[ωB97M-V/SMD//B3LYP-D4] aqueous-phase reaction of H2O with Si(SiH3)F2-SiH3 (Si cluster model) that breaks the Si-Si bond, in neat water with 3 additional explicit waters, associative route (remark: this method missed its lab check; the change with temperature is unreliable): Gibbs energy barrier at 80 °C (largest rise from the reactants or any minimum reached first) = 88.6 kJ/mol, log10 of the Eyring rate per bond in s⁻¹ (80 °C, in pure water) = -0.2, Gibbs energy barrier at 160 °C (largest rise from the reactants or any minimum reached first) = 102.3 kJ/mol, log10 of the Eyring rate per bond in s⁻¹ (160 °C, in pure water) = 0.6
[HSE06 on r2SCAN geometries] indium zinc oxide (amorphous, 1 In per 3 Zn), O atom (bonded to 1 In and 3 Zn; 3.99 Å from the defect) at interstitial H (charge -1; as H on metal; nearest metals Zn at 1.7 Å, Zn at 1.7 Å, In at 2.6 Å, Zn at 2.8 Å and Zn at 3.0 Å) (remark: such values missed their lab check; a learned potential made the glass; usually not the lowest form at this charge; includes a lasting rearrangement of the glass): quadrupole coupling C_Q of ¹⁷O = -1.39 MHz